First-principles data

crystal, symmetry, functional, result
Ag2BeSiS4, I-4, HSE06 hybrid DFT, calculated band gap 3.4 eV
GaNaTe₂, "I4̄2d, #122", r2SCAN meta-GGA, calculated band gap 2.0 eV
GaMg₂AgTe₄, "I4̄2m, #121", "a learned potential, Reuss's bound at 300 K, on a structure that the potential relaxed and DFT didn't", Reuss bulk modulus at 300 K by a learned potential 43.2 GPa
RhY₃O₆, "R3̄, #148", r2SCAN meta-GGA, density 5.66 g/cm³; energy above competing phases 32 meV/atom; cohesive energy 6.61 eV/atom
ZnNi₄La₂Si₃, "P4̄m2, #115", r2SCAN meta-GGA, magnetic moment 0.0 μB/atom
Pd₄ScCa₃, "P4/mmm, #123", r2SCAN meta-GGA, magnetic moment 0.0 μB/atom
scheelite-type BaWO4, I41/a, r2SCAN0, calculated band gap 7.6 eV
B2 ScCu, Pm-3m, r2SCAN+rVV10, bulk modulus 99 GPa
HfCa₂O₄, "Pbam, #55", "r2SCAN with the gap of HSE06, with independent particles", film's extinction coefficient k at 193 nm 0.10; film's refractive index n at 193 nm 2.44
BiGeTe₃, "P3̄1m, #162", r2SCAN+D4, magnetic moment 0.0 μB/atom
BeZn₃S₄, "I4̄2m, #121", r2SCAN+rVV10, formation energy -1.0 eV/atom
sodalite-type tetracalcium trialuminate, -, r2SCAN meta-GGA, bulk modulus 101 GPa